Task: estimate the HSE06 ΔSCF on r2SCAN+rVV10 geometries result for a Cl atom (in Cl2Si; bonded to Si; one of 2 alike) of reacted SiCl4 (split into Cl2Si (on O) and 2 × Cl (on Ga)) on bare β-Ga2O3 (010) surface (adsorbed at a surface density of 0.73 × 10¹⁴ per cm²) (remark: its lab check passed, but had no case like this; the surface is metastable, as it has a lower form; other products may be lower).
Answer: Cl 2p3/2 core-level binding energy (CLBE, from the surface's pre-adsorption vacuum level, aligned to one measured peak) 205.61 eV

Task: estimate the r2SCAN with semicore states result for an O atom (bonded to 2 In, 1 Ga and 1 Zn at 1.89 to 2.28 Å) in amorphous In-Ga-Zn-O (In:Ga:Zn = 3:1:1) (pristine, quenched model 7) (remark: such values missed their lab check; a learned potential made the glass).
Answer: C_Q (e²qQ/h) of ¹⁷O 2.27 MHz

Q: What does rev-vdW-DF2 give for the band of the W-O stretch of O bonded to Mo and W (mixed with the Mo-O stretch of O bonded to Mo and W; one mode per cell) at the reacting site before the step MoO2Cl* → MoO2* + Cl* (earlier: MoO2Cl2 dissociates at its bond to Cl) on pristine W(110) slab (in-plane cell area of 1.1 nm²) (remark: other bonds also changed, which the equation doesn't show)?
A: The avg. bond length (stretching bonds) is 1.961 Å.

Task: estimate the DFT-r2SCAN result for an extra Fe atom in hydrogenated amorphous silicon carbonitride (SiCN:H) with 39% H (charge 0, mean over cells) (remark: the glass is a bond-switching model; charge or spin leaves the guest in some cells; an electronic state is unsure).
Answer: Bader charge of iron (Fe) at the saddle point of the diffusion hop 0.68 e, total spin magnetic moment at the top of the migration barrier 3.5 μB, nearest-neighbor distance of Fe at the transition state of migration 1.79 Å and distortion energy of the amorphous matrix at the saddle point for migration 2.59 eV

Q: What does DFT-r2SCAN give for an O atom (bonded to 2 In and 1 Ga; 3.69 Å from the defect) at interstitial H (charge -1; as a hydroxyl; nearest metals In at 2.5 Å, Ga at 2.6 Å, Ga at 2.6 Å, In at 3.0 Å and Ga at 3.2 Å) in amorphous In-Ga oxide (In:Ga = 1:5) (remark: such values missed their lab check; a learned potential made the glass; metals trap two of the electrons, and in HSE06 such forms are almost never as stable as charge +1)?
A: The C_Q (e²qQ/h) of ¹⁷O is 4.59 MHz and the EFG asymmetry parameter η is 0.42.

Q: What does DFT-HSE06 give for the Ge_In defect in Al1 In1 P2 (P-4m2) (Δμ_i = 0 for all elements, relative to the elemental phases) (remark: a lower state may be missing; not checked against measurements)?
A: The ΔH_f (E_F = E_VBM + E_g/2) is 0.85 eV, the lowest-formation-energy charge state at midgap is 1 e, the formation energy (charge +1, Fermi level at VBM) is -0.28 eV, the formation energy (charge 0, Fermi level at VBM) is 1.59 eV and the formation energy (charge -1, Fermi level at VBM) is 3.76 eV.

Q: What does DFT-HSE06 give for the Zr_Mg defect in magnesia (MgO) (+1 charge state with 1 unpaired e⁻)?
A: The on-site IFC of Zr (softest axis) is 23.4 eV/Å², the on-site force constant of Zr along the intermediate principal axis is 25.9 eV/Å² and the on-site spring constant k_max of zirconium in the direction of greatest stiffness is 25.9 eV/Å².

Q: What does DFT-PBEsol give for the band of the antisymmetric Si-C stretch of CH3 bonded to Si (mixed with the rock of CH3 bonded to Si; the higher in wavenumber of 2 such; one mode per cell) at the reacting site after the step SiMe3Cl → SiMe3* + Cl* on bare buckled-dimer Si(100)-p(2×2) surface (in-plane cell area of 1.2 nm²) (remark: not checked against measurements; the product may have lower forms; rough, from few k-points)?
A: The IR intensity per cell summed over both in-plane directions is 0.1 km/mol.

Task: estimate the LAK with a full core hole on r2SCAN geometries result for an O atom (of a hydroxyl; neighbours Ga at 1.91 Å (which has 4 O), Ga at 1.94 Å (5 O); H at 0.997 Å; 1.0 Å from the defect) at interstitial H (charge +1; as a hydroxyl; nearest metals Ga at 2.4 Å, Ga at 2.5 Å, Ga at 2.5 Å, Zn at 2.6 Å and In at 3.1 Å) in amorphous In-Ga-Zn-O (In:Ga:Zn = 1:3:2) (broadening width 1 eV, energies corrected to reproduce the experimental peak in ZnO) (remark: such values missed their lab check; a learned potential made the glass).
Answer: O K-edge absorption onset at a cross section of 0.25 Mb 534.32 eV, normalized first moment of the O K-edge XAS spectrum over 528–548 eV 539.86 eV and position of the only O K-edge absorption peak 539.6 eV

Task: estimate the ωB97M-V/SMD//B3LYP-D4 with 12 explicit outer waters and a learned potential's vibrations result for the aqueous conversion of [Cu(C6H6NO6)(H2O)2]⁻ (octahedral, doublet, ligand bound by 1 amine N and 3 carboxyl O) to [Cu(C6H6NO6)(H2O)]⁻ (trigonal bipyramidal, doublet, ligand bound by 1 amine N and 3 carboxyl O) (balanced by liquid water; ligand, in any protonation state: nitrilotriacetate) (remark: not checked against measurements; unsure by about 10 kJ/mol).
Answer: standard Gibbs energy difference (products − reactants) at 25 °C 14.0 kJ/mol

Q: What does LC-ωPBE-D3(BJ)/SMD//B3LYP-D4 give for the aqueous cleavage of the Si-C bond of Si(OH)3-CH2SiH3 (a cluster model of SiC or SiCO) by HF (6 further explicit waters, etchant at 1 mol/L, an alternative to the lowest path found, associative path) (remark: this method missed its lab check)?
A: The ΔG‡(25 °C, largest rise from reactants or any earlier minimum) is 189.9 kJ/mol.

Task: estimate the PBEsol ΔSCF on r2SCAN+rVV10 geometries result for a surface F atom (bonded to Hf; 0.5 Å below the adsorbate-free surface's top heavy atom) beside intact adsorbed SiH3(NiPr2) on F-terminated m-HfO2(-111) (18.3 F nm⁻²) (adsorbed at a surface density of 0.76 × 10¹⁴ per cm²) (remark: its lab check passed, but had no case like this; the surface is metastable, as it has a lower form; a bond of the surface opens).
Answer: F 1s core-level binding energy (CLBE, from the surface's pre-adsorption vacuum level, aligned to one measured peak) 691.06 eV